Simulation summary

Al5AsGaN5 [#146]; DFT (r2SCAN) (remark: without LO-TO splitting); highest zone-center phonon frequency 709 cm-1
Be3SeTe3Zn [#160]; DFT (PBEsol) (remark: without LO-TO splitting); highest zone-center phonon frequency 533 cm-1
GeIn2MgN4 [#121], using the MgIn2SnN4 cell parameters; DFT (PBEsol) (remark: without LO-TO splitting); highest zone-center phonon frequency 608 cm-1
2H-Se2Ta, uniaxial [1-100] strain of -0.8%; r2SCAN+D3(BJ) (remark: without LO-TO splitting); highest zone-center phonon frequency 269 cm-1